{"formula": "F-43m yttrium platinum antimonide (110)/Fm-3m sodium fluoride (100) interface, lattice match 2", "xc": "r²SCAN+rVV10 with HSE06 band edges", "VBO (film relative to the substrate) [eV]": 6.83, "CBO (film relative to the substrate) [eV]": -1.36}
{"formula": "P63/mmc Mg(10-10) on Pmn21 Cu3PSe4(010), fit 2", "xc": "r²SCAN+rVV10", "remark": "this method failed a lab check: work of separation", "interfacial work of separation [J m-2]": 1.50}
{"formula": "F-43m CdS(100) on Fd-3m ZnGa2O4(100), fit 2", "xc": "r²SCAN+rVV10 with HSE06 band edges", "VBO (film relative to the substrate) [eV]": 2.25, "CBO (film relative to the substrate) [eV]": -0.0615}
{"formula": "R-3m Sb2Te2Se(0001) on an Ama2 Sr2SnS4(100) substrate", "xc": "r²SCAN+rVV10", "interfacial work of separation [J m-2]": 0.278, "smallest cross-interface atomic separation [Å]": 3.25, "interface dipole barrier [eV]": 0.257}
{"formula": "F-43m copper(I) iodide (111)A on a R-3c alumina(0001) substrate, lattice match 2", "xc": "r²SCAN+rVV10", "interfacial work of separation [J m-2]": 0.557, "smallest cross-interface atomic separation [Å]": 2.05, "interface dipole barrier [eV]": 0.540}
{"formula": "F-43m SiGe(110)/P6_3/mmc lithium peroxide (11-20) interface", "xc": "r²SCAN+rVV10 with HSE06 band edges", "VBO (film relative to the substrate) [eV]": 3.42, "CBO (film relative to the substrate) [eV]": 0.0632}
{"formula": "Mo(110) on ZrO2(101) (tetragonal zirconia structure)", "xc": "r²SCAN+rVV10", "remark": "this method failed a lab check: a work of adhesion's change between two substrates", "interfacial work of separation [J m-2]": 1.84, "W_adh (upper limit 2 × metal surface energy) [J m-2]": 1.84, "contact angle θ [°]": 117}
{"formula": "film of P4/mmm NbRu(111) on Pm-3m barium zirconate (100), lattice match 2", "xc": "r²SCAN+rVV10 with HSE06 band edges", "remark": "this method failed a lab check: a barrier's change between two metals on one substrate", "Schottky barrier Φn [eV]": 1.09, "Schottky barrier Φp [eV]": 3.59}